Li2CdGeBr6 in R3, #146
functional: PET-OMat-S (machine-learned potential)
volume: 27.0 Å³/atom